According to r²SCAN+rVV10, a single Zr atom adsorbed on Mo(211) (remark: this method missed its lab check on barriers; the slab's magnetism may be an artefact) has an activation energy for adatom hopping along the easiest direction of 0.407 eV and a hopping diffusion barrier E_hop along the next-easiest direction after the easiest of 2.481 eV.